DFT results

crystal	space group	case	functional	isotropic ¹³C hyperfine coupling a [MHz]	axial ¹³C hyperfine coupling b (A∥ = a + 2b) [MHz]	net spin on the atom (in its Voronoi cell) [electrons]	net s spin on the atom (in its PAW sphere) [electrons]	net p spin on the atom (in its PAW sphere) [electrons]
C	Fd-3m, no. 227	substitutional selenium, charge +1, spin 1/2, about Cs symmetry, nucleus: C with 4 C at 1.54 to 1.57 Å, 2.95 Å from the atom with the most spin, mean of 2 alike	HSE06	37.9	0.94	0.012	0.005	0.004
4H-SiC	-	vanadium substituting for silicon next to aluminum substituting for silicon, 4H polytype, charge -1, spin 1/2, on the hexagonal site of Si and the quasi-cubic site of Si, about Cs symmetry, nucleus: C with 3 Si at 1.87 Å and 1 V at 1.97 Å, 1.97 Å from the atom with the most spin, mean of 2 alike	HSE06	-17.8	0.94	-0.014	-0.003	-0.018